GGA-PBEsol predicts that tetragonal Mg1 O4 S1 [I-4] has a computed bandgap of 5.67 eV.